DFT results

With transition-state theory on optB88-vdW//r²SCAN+rVV10 (no better than guessing on published processes), we obtain for the initial uptake of bis(2,4-dimethylpentadienyl)ruthenium after the inhibitor (dimethylamino)trimethylsilane (100 Pa; a layer with a one-molecule gap in each cell wherever it stays) on Ru(0001) (clean) vs. a-SiO2 (4.1 OH nm⁻²) (precursor partial pressure 10 Pa) (remark: r2SCAN+rVV10 missed its lab check on sticking probabilities; first steps on ideal surfaces, not a film's selectivity; one patch of a glass that a learned potential made; the slab has a lower form; this approach missed its lab check on selectivity; uptake on Ru(0001) may be too high; uptake on SiO2 may be too high) a log10(R_Ru(0001)/R_SiO2) for uptake at 150 °C of 9.2 and a log10(R_Ru(0001)/R_SiO2) for uptake at 250 °C of 8.4.